{"compound": "Hf2S", "space_group": "P-3m1, trigonal", "method": "r2SCAN meta-GGA", "average volume per atom [Å³/atom]": 19.3}
{"compound": "BiBeSrH", "space_group": "P3m1, trigonal", "method": "perturbation theory for phonon-assisted absorption (PBEsol, moved to HSE06's band edges)", "phonon-assisted optical absorption coefficient just above the band gap [per cm]": 246.3, "phonon-assisted optical absorption coefficient α at 0.2 eV above the band gap (T = 10 K) [per cm]": 106.5}